Compound  Case  Method  Remark  Isotropic ⁶⁹Ga hyperfine coupling a [MHz]  Axial ⁶⁹Ga hyperfine coupling b (A∥ = a + 2b) [MHz]
alpha-GaN  Ca<sub>Ga</sub>–V<sub>N</sub>, charge +1, spin 1/2, about Cs symmetry, nucleus: Ga with 3 N at 1.88 to 1.90 Å, with the most spin, mean of 2 alike  PBEsol on HSE06 geometries  the isotropic part lacks core polarization  136  32.7
monoclinic Ga<sub>2</sub>O<sub>3</sub>  Be<sub>Ga</sub>–C<sub>O</sub>, charge 0, spin 1/2, on the Ga site with 4 O at a mean 1.84 Å and the O site with 3 Ga at a mean 1.87 Å, about C1 symmetry, nucleus: Ga with 3 O at 1.83 to 1.89 Å and 1 C at 1.96 Å, 1.96 Å from the atom with the most spin  r²SCAN on HSE06 geometries  this charge is never the stable one; the isotropic part lacks core polarization; in a test radical the isotropic part was over 25% off the all-electron value  -58.9  10.8